Calculated properties

The band of the antisymmetric Ru-O stretch of O bonded to three Ru (2 modes per cell) at the reacting site after the step MoO2Cl2 → MoOCl2* + O* on adsorbate-free Ru(0001) (1.0 nm² cell) was studied in r2SCAN+rVV10 (remark: such values missed their lab check in r2SCAN+rVV10; the product may have lower forms), where its intensity-weighted band centre (harmonic) equals 437 cm^-1.